Calculated properties

1. isolated slab with 6 metal-atom layers built from bulk P21/c ZrO₂ in the (001) orientation, 2×1 cell, bare, doped with 2 Lu for Zr and 1 O vacancy per 54 Å² cell, dopants in the middle layers: r2SCAN on r2SCAN+rVV10 geometries (remark: not checked against measurements; the doped film is only metastable) Lu incorporation energy from bixbyite Lu₂O₃ with monoclinic ZrO₂ formed 0.558 eV per Lu, vacuum-level step change abs(ΔE_vac(doped) − ΔE_vac(undoped)) 0.09 eV